## V_O in amorphous In-Ga-Sn-O (In:Ga:Sn = 4:1:1 at. ratio), site mean
DFT-r2SCAN results
remark: a learned potential made the glass; not checked against measurements
lowest single-hop barrier (charge +2, the vacancy moves): 0.66 eV

## Dy2O3 [Ia-3], interstitial Au, in the growth that favours it most, with chemical potentials relative to the elements of 0 eV for Au
r2SCAN with HSE06 band edges results
remark: a lower state may be missing; the defect may not keep this charge in a larger cell; an unsure finite-size correction; the guest's 4f shell is frozen; not checked against measurements
formation energy with Fermi level at valence band top (charge +5): -1.24 eV

## EtSH adsorbed on α-cristobalite SiO2(101) with 4.9 NH2 per nm², adsorbed without dissociation, 0.61/nm²
HSE06-D3//r2SCAN+rVV10 results
remark: not checked against measurements; the surface is metastable, as it has a lower form
adsorption energy (negative if bound): -0.58 eV

## hydroxylated hexagonal La2O3(0001) (10.0 OH/nm²), surface O atom (bonded to H and 2 La, and to Zr of the adsorbate; donating an H bond to O; 0.1 Å above the adsorbate-free surface's top heavy atom) beside the adsorbed product of the step O-H* + Zr(NEtMe)4 → O-Zr(NEtMe)3* + HNEtMe, adsorbate coverage of 0.83 per nm²
r2SCAN on r2SCAN+rVV10 geometries results
remark: one of several forms of this termination; the surface is metastable, as it has a lower form; the product may have lower forms; a little less sure, as it converged slowly
Bader charge of O (with the core hole, counting its charge): -0.85 e

## amorphous In-Zn-O with In:Zn = 2:1, In atom (bonded to 5 O; 3.51 Å from the defect) at an O vacancy (charge 0; the missing O was bonded to 3 In; nearest metals In at 1.6 Å, In at 2.0 Å, In at 2.4 Å, Zn at 3.1 Å and In at 3.5 Å)
HSE06 on r2SCAN geometries results
remark: such values missed their lab check, which had only other elements; a learned potential made the glass
quadrupole coupling C_Q of ¹¹⁵In: -212 MHz

## the reaction Al(N(CH3)2)3F* → Al(N(CH3)2)2F* + N(CH3)2* on Al-terminated D023-ZrAl3(110)
RPBE//rev-vdW-DF2 results
activation barrier from the adsorbed reactant: 0.31 eV

## MoI3 + SiCl3I abstraction channel of the gas-phase MoI4 + SiCl3 reaction
ωB97M-V//ωB97X-D3(BJ) results
remark: this method missed its lab check on transition metals' reaction enthalpies
reaction enthalpy at 298 K: -108.1 kJ/mol
Gibbs energy of reaction at 100 °C and 1 bar: -111.6 kJ/mol
Gibbs energy of reaction at 200 °C and 1 bar: -113.1 kJ/mol
Gibbs energy of reaction at 300 °C and 1 bar: -114.6 kJ/mol
Gibbs energy of reaction at 400 °C and 1 bar: -116.2 kJ/mol

## w-AlN, Ge–H complex (Ge_Al–H_i), charge -1, spin 1/2, about Cs symmetry, nucleus: Al with 4 N at 1.84 to 1.91 Å, 3.3 Å from the atom with the most spin, mean of 2 alike
DFT-HSE06 results
remark: this charge is never the stable one; rough, as it's sensitive to the k-mesh; the isotropic part lacks core polarization
isotropic ²⁷Al hyperfine coupling a: -6.01 MHz
axial ²⁷Al hyperfine coupling b (A∥ = a + 2b): -0.40 MHz

## h-BN, Al–O complex (Al_B–O_N), at the measured lattice, charge 0, spin 1/2, about Cs symmetry, nucleus: N with 2 B at 1.40 to 1.42 Å and 1 Al at 1.78 Å, 3.66 Å from the atom with the most spin, mean of 2 alike
r2SCAN on HSE06 geometries results
remark: in a test radical the isotropic part was over 25% off the all-electron value
isotropic ¹⁴N hyperfine coupling a: 2.82 MHz
axial ¹⁴N hyperfine coupling b (A∥ = a + 2b): 0.47 MHz

## 4H-SiC, Ir at an interstitial site (Ir_i), 4H stacking, Q = 0, electron spin 1/2, roughly C1 defect geometry
DFT-HSE06 results
net spin on all the C atoms: 0.56 electrons
net spin on all the Ir atoms: 0.26 electrons
net spin on all the Si atoms: 0.19 electrons

## clean surface of Al2O3 in the amorphous phase, surface Al atom (bonded to 3 O, and to Cl of the adsorbate; 0.1 Å below the adsorbate-free surface's top heavy atom) beside reacted BCl3 (split into BCl2 (on Al and O) and Cl (on Al)), adsorbate coverage of 0.90 per nm²
PBEsol ΔSCF on r2SCAN+rVV10 geometries results
remark: its lab check passed, but had no case like this; one small patch, and a learned potential made the glass; its calibration, in a metal, may not carry over; other products may be lower
core-level Al 2p3/2 binding energy (from the vacuum level of the adsorbate-free surface, calibrated to one measured line): 80.44 eV

## monoclinic HfO2 [P21/c], Y on Hf's site next to a vacancy of O, charge +1, on the O site with 3 Hf at 2.04 to 2.14 Å, atom: Y with 6 O at 2.15 to 2.30 Å, part of the defect
DFT-r2SCAN results
Bader charge of Y (ground state): 2.21 e